[r²SCAN] α-quartz SiO2 in P3_221, trigonal, F_O–Vac_O complex, total magnetic moment 1 μB for q = 0 and 0 μB for q = -1, metastable configuration at q = -1 (remark: such values missed their lab check): lattice relaxation energy in charge state 0, starting from the relaxed structure of charge state -1 = 1.42 eV, Huang-Rhys parameter for charge state 0, from the relaxed geometry of charge state -1 = 35, energy of the effective phonon mode at charge 0, 1D configuration coordinate for the 0/-1 transition = 34 meV, lattice relaxation energy in charge state -1, starting from the relaxed structure of charge state 0 = 1.34 eV, Huang-Rhys parameter for charge state -1, from the relaxed geometry of charge state 0 = 32, energy of the effective phonon mode at charge -1, 1D configuration coordinate for the 0/-1 transition = 35 meV